First-principles data

With DFT (LDA), we obtain for AgRhS<sub>2</sub> (#166) (remark: doubtful: it includes the strain energy of another functional's geometry) a formation energy of -0.43 eV per atom.
Calculations on H<sub>2</sub>HfTe (#107) with DFT-PBEsol yield a formation energy of -0.59 eV per atom.
With PET-OMat-S (machine-learned potential), we obtain for CaScCo2Pb2 (P-3m1) a formation energy of -0.19 eV per atom.
Calculations on GeMo<sub>2</sub> (#164) with MS2 yield a formation energy of 0.06 eV per atom.
With PET-MAD-S 1.6 (machine-learned potential), we obtain for Pb<sub>7</sub>Se<sub>5</sub>Te<sub>2</sub> (#166) a formation energy of -0.63 eV per atom.
With DFT (r2SCAN), we obtain for CCo<sub>3</sub>Ta<sub>8</sub> (#89) a formation energy of -0.14 eV per atom.
With WC, we obtain for BaCa<sub>3</sub>Pd (#221) a formation energy of -0.29 eV per atom.
With DFT (LDA), we obtain for Al<sub>2</sub>CuIr (#187) a formation energy of -0.36 eV per atom.
With DFT (LDA), we obtain for Br<sub>2</sub>CaSr (#166) a formation energy of -1.63 eV per atom.
Calculations on ReCrB2 (Amm2) with DFT-PBEsol yield a formation energy of -0.40 eV per atom.
With DFT-PBEsol, we obtain for CsRb<sub>2</sub>TaTe<sub>4</sub> (#121) a formation energy of -0.73 eV per atom.
Calculations on HgMgSe<sub>2</sub> (#166) with MACE-MPA-0 (machine-learned potential) yield a formation energy of -0.66 eV per atom.